Calculated properties

* zb-AlN:Li,V with Li on 16.7% and V on 16.7% of cation sites, stress-free, one quasi-random Al32Li8V8N48 cell: r2SCAN+rVV10 (remark: an electronic state is unsure) effective coordination of Al atoms 3.8, mean bond length around Al 1.881 Å, effective coordination of V atoms 3.8, mean bond length around V 1.809 Å, effective coordination of Li atoms 3.7, mean bond length around Li 2.014 Å